Computed values

crystal; symmetry; system; functional; result; measured
V2SiMoC4; P3m1; -1% biaxial strain in the (0001) plane; DFT (PBEsol); volume 11 Å3/atom; -
wurtzite zinc sulfide; -; -1.5% uniaxial strain along [1-100]; DFT-LDA; calculated minimum vertical band gap 1.915 eV; unstrained ZnS (2H, P63mc): band gap = 3.91 eV (2 K, gap at Gamma)